First-principles data

formula, space group, case, theory, remark, E_form [eV/atom]
NaLiH8N6C6O8, P1, -, r2SCAN+D3(BJ), doubtful: it includes the strain energy of another functional's geometry, -0.9
LuNbS6, Pm, "2D sheet, 1 layer", SevenNet-l3i5+D3(BJ) (machine-learned potential), -, -1.1
Rb2TeSe4, C2/m, -, SevenNet-0 (machine-learned potential), -, -0.6
Hf2ZrSi3O12, P1, -, SevenNet-0 (machine-learned potential), -, -3.0